Simulation summary

At the r²SCAN level, an In atom (bonded to 5 O; 3.47 Å from the defect) at interstitial H (charge +1; as a hydroxyl; nearest metals Ga at 2.4 Å, In at 2.7 Å, Ga at 2.8 Å, Zn at 2.9 Å and In at 3.5 Å) in a-InGaZnO4 at a low density of 5.53 g/cm³ (remark: not checked against measurements; a learned potential made the glass; without the cell's charged background, about 0.2 eV higher per unit of positive charge; with the core hole its sign may differ) shows an initial-state In 1s binding-energy shift (relative to its element's mean in the defect-free film) of 0.22 eV and an initial-state In 1s binding-energy shift (relative to the same atom without the defect) of -0.04 eV.